Calculated properties

Cs5RbCl2Br4 (C2/m) by vdW-DF2 → energy relative to the composition-weighted average of Cs3ClBr2 and Rb3ClBr2 in their Immm forms 4.069 meV atom⁻¹